Calculated properties

WTaS$_{3}$Se in P3m1, #156
functional: DFT-LDA
DOS near E$_{F}$ (about ±0.2 eV): 0.401 states/eV per atom

CaCd$_{5}$O$_{6}$ in P$\bar{6}$2m, #189
functional: PBE+U
calculated min. direct gap: 0.676 eV

Na$_{2}$CoSnO$_{4}$ in C2/m, #12
functional: GGA-PBE
largest atomic spin magnetic moment: 2.569 Bohr magnetons

CaCO$_{3}$ in Pnma, #62, +1.6% biaxial strain in the (001) plane
functional: r²SCAN
E$_{strained}$ − E$_{unstrained}$: 1.571 meV atom⁻¹
average in-plane stress (tensile positive): 1.409 GPa